{"compound": "PdPtCuZn", "space_group": "I4/mmm", "method": "r2SCAN+rVV10", "density [g/cm³]": 13.32, "cohesive energy [eV/atom]": 4.52, "states at Fermi level [per eV per atom]": 0.192}